Relaxed structures from a DFT study of a free-standing (112) film of 8 cation layers cut from tetragonal (P42/nmc) HfO2; indexed on a 3.6 × 3.6 × 5.2 Å cell, with 1 HCl taken up on each face per 36 Å² cell

They can include metastable forms, forms that only their symmetry keeps from distorting, and reference structures, such as a clean host or a free molecule. Many lattices were held, and may come from another functional. Learned potentials proposed many of the starting structures, and made any amorphous part.

A film (2 Cl, 2 H, 16 Hf and 32 O atoms), relaxed in r2SCAN+rVV10:
52
Lattice="5.0421 0 0 0 7.2123 0 0 0 31.7" pbc="T T F"
Cl 2.072 3.622 7.016
H 2.043 1.33 7.053
O 2.033 0.582 7.659
O 3.861 5.499 9.139
Hf 2.582 3.899 9.301
Hf 2.701 0.036 9.36
O 1.447 5.674 9.475
O 3.515 2.033 9.627
O 0.911 3.423 10.351
Hf 0.042 5.423 10.825
O 1.367 0.64 10.986
Hf 4.797 1.989 11.231
O 3.914 7.146 11.193
O 3.65 3.985 11.407
O 1.365 5.457 12.376
Hf 2.362 0.126 12.737
O 3.561 1.851 12.972
O 1.003 2.573 12.955
Hf 2.544 3.948 13.178
O 3.556 5.859 13.548
O 0.978 0.215 14.216
Hf 0.011 2.108 14.688
O 3.704 3.659 14.906
O 1.225 4.388 14.909
Hf 4.87 5.918 15.076
O 3.858 0.621 15.487
O 1.338 2.125 16.209
Hf 2.35 4.039 16.62
O 3.744 5.57 16.788
O 1.18 6.301 16.79
Hf 2.531 0.637 17.009
O 3.499 2.529 17.481
O 1.033 4.1 18.147
Hf 0.021 6.012 18.518
O 3.519 0.169 18.742
O 1.036 0.894 18.725
Hf 4.884 2.622 18.959
O 3.885 4.501 19.321
O 1.126 5.974 20.29
Hf 2.274 0.756 20.466
O 1.39 2.813 20.502
O 3.887 2.104 20.709
Hf 2.56 4.536 20.872
O 3.429 6.535 21.349
O 0.993 0.713 22.071
O 3.967 4.285 22.22
Hf 0.175 2.708 22.335
Hf 0.059 6.059 22.396
O 1.337 4.457 22.557
O 4.528 2.155 24.026
H 4.536 1.405 24.63
Cl 4.601 6.329 24.684

A film (2 Cl, 2 H, 16 Hf and 32 O atoms), relaxed in r2SCAN+rVV10:
52
Lattice="5.0421 0 0 0 7.2123 0 0 0 31.1" pbc="T T F"
Cl 3.029 0.214 7.005
H 3.353 5.229 7.212
O 3.296 4.465 7.796
O 1.11 2.138 9.047
Hf 2.338 0.499 9.263
Hf 2.327 3.848 9.33
O 3.51 2.195 9.468
O 1.395 5.812 9.475
O 3.828 0 10.598
Hf 4.962 2.121 10.78
O 3.666 4.295 10.962
O 1.114 3.767 11.13
Hf 0.168 5.769 11.12
O 1.273 0.591 11.204
O 4.017 1.982 12.584
O 1.536 5.732 12.642
Hf 2.636 4.024 12.81
Hf 2.599 0.406 12.862
O 4.023 6.046 12.968
O 1.624 2.305 13.212
O 3.959 3.891 14.388
O 1.31 0.224 14.476
Hf 0.105 2.235 14.535
Hf 0.031 5.813 14.725
O 3.811 0.651 14.81
O 1.393 4.268 14.782
O 1.121 2.083 16.316
O 3.745 5.702 16.29
Hf 2.483 0.539 16.375
Hf 2.411 4.117 16.563
O 1.205 6.128 16.623
O 3.596 2.461 16.714
O 0.892 4.047 17.887
O 3.536 0.306 18.131
Hf 4.959 5.946 18.238
Hf 4.922 2.328 18.289
O 0.982 0.621 18.456
O 3.542 4.371 18.515
O 1.245 5.761 19.895
Hf 2.349 0.583 19.979
O 1.403 2.585 19.969
O 3.893 2.057 20.138
Hf 2.596 4.231 20.319
O 3.732 6.352 20.5
O 1.122 0.54 21.624
O 4.049 4.157 21.63
Hf 0.191 2.505 21.77
Hf 0.179 5.854 21.836
O 1.407 4.214 22.052
O 4.266 1.89 23.304
H 4.209 1.126 23.89
Cl 4.535 6.139 24.095
